Simulation summary

Within PBEsol, HgHoSc in Pnma is found to have a ΔHf of -0.45 eV/atom.
Within r2SCAN+rVV10, As4PdSe8Tl2 in Cm is found to have a net magnetization of 0.00 Bohr magnetons per atom.
CCa4Nd2OSn2 in P4/mmm was studied in r2SCAN, with independent particles, where its imaginary refractive index k of the film at 365 nm equals 2.41 and its Re(ñ) of the film at 365 nm equals 2.83.
Cs2Ni6P6Th in I4/mmm was studied in r²SCAN, where its net magnetization equals 0.00 Bohr magnetons per atom.
AlRhRuZr in P6_3mc was studied in r²SCAN, where its ΔHf equals -0.63 eV/atom.
Within TASK, AgScTe3Zn in R3m is found to have a calculated direct–fundamental bandgap difference (TASK) of 0.32 eV.
Hg3InS4 in I-42m was studied in PBEsol, where its volume per atom equals 26.1 Å^3/atom.
Within r²SCAN, chalcopyrite Ga0.5Al0.5P is found to have a volume per atom of 20.4 Å^3/atom.
As2Mg2S3Te2 in P-3m1 was studied in r2SCAN+rVV10, where its bulk modulus B equals 44 GPa.
ordered Sr0.5Ca0.5Te in R-3m was studied in r²SCAN, where its bulk modulus B equals 37 GPa.
Ba2IrB in Cmcm (start: r²SCAN) was studied in G0W0@r2SCAN, where its hot-electron lifetime at 2 eV (G0W0) equals 2.4 fs, its electron λ_inel (2 eV, G₀W₀) equals 0.8 nm, its inelastic lifetime τ of 2 eV holes in the G0W0 approximation equals 6.0 fs, its G0W0 hole inelastic mean free path at 2 eV equals 1.0 nm and its electron λ_inel (5 eV, G₀W₀) equals 0.3 nm.
Within r²SCAN, Ba3CeRuO6 in R-3c is found to have a net magnetization of 0.00 Bohr magnetons per atom.